First-principles data

Compound; System; Theory; Remark; C_Q(¹⁷O) [MHz]
InGaZnO₄ in the amorphous state; "O atom (bonded to 3 In and 1 Ga; 3.47 Å from the defect) at an O vacancy holding two H (charge +2; as one H on metal and a hydroxyl; the missing O was bonded to 1 In, 1 Ga and 1 Zn; nearest metals Zn at 1.9 Å, Ga at 2.0 Å, In at 2.5 Å, Ga at 2.7 Å and Ga at 3.1 Å)"; LAK on r2SCAN geometries; "such values missed their lab check; a learned potential made the glass; the sign means little, as η is near 1"; -2.13